{"compound": "GaO3Sc", "space_group": "R-3, rhombohedral", "method": "MACE-MPA-0+D3(BJ) (machine-learned potential)", "energy of mixing from Ga2O3 and Sc2O3 in the R-3 structure [meV/atom]": -0.387}
{"compound": "GaO6Sc3", "space_group": "R3, rhombohedral", "method": "optB88-vdW", "remark": "doubtful: it includes the strain energy of another functional's geometry", "energy of mixing from Ga2O3 and Sc2O3 in the R-3 structure [meV/atom]": 14.57}